DFT results

1. NbMoS3Se, nanosheet, uniaxially strained by +1.5% along a shortest lattice vector, transverse dimensions unchanged: MACE-MPA-0 (machine-learned potential) energy relative to the unstrained cell 2.136 meV/atom, uniaxial stress, positive in tension 1.450 N/m
2. Pb3CdS4 (No. 166), biaxially strained by +1% in the (0001) plane: SevenNet-0 (machine-learned potential) energy relative to the unstrained cell 1.115 meV/atom, mean in-plane stress, positive in tension 0.701 GPa
3. BN, sheet, +2.25% biaxial strain in its plane: DFT (PBE) energy relative to the unstrained cell 27.56 meV/atom, mean in-plane stress, positive in tension 7.176 N/m
4. In4PSb3 (Cm), +2.4% biaxial strain in the (010) plane, other dimensions held: DFT (PBEsol) energy relative to the unstrained cell 12.17 meV/atom, mean in-plane stress, positive in tension 2.406 GPa
5. Ga2S2Se (Imm2), +2.4% biaxial strain in the (100) plane, other dimensions held: DFT (PBE) energy relative to the unstrained cell 4.378 meV/atom, mean in-plane stress, positive in tension 1.384 GPa
6. α-NaS (P-62m), +2% uniaxial strain along [11-20]: PET-MAD-S 1.6 (machine-learned potential) energy relative to the unstrained cell 1.252 meV/atom, uniaxial stress, positive in tension 0.916 GPa
7. In3AlP4 (R3m), -1% biaxial strain in the (0001) plane: PET-OMAD-S (machine-learned potential) energy relative to the unstrained cell 2.190 meV/atom, mean in-plane stress, positive in tension -1.464 GPa
8. ordered SnS1.5Se0.5 (No. 8), biaxially strained by +1.5% in the (100) plane: PBE+D3 energy relative to the unstrained cell 4.298 meV/atom, mean in-plane stress, positive in tension 1.884 GPa